Within r2SCAN, IrSi2 (space group Fm-3m, #225) is found to have a ΔH_f of -0.53 eV atom⁻¹.
Within r2SCAN+rVV10, MgGeTeO6 (space group P42nm) is found to have a ΔH_f of -1.86 eV atom⁻¹.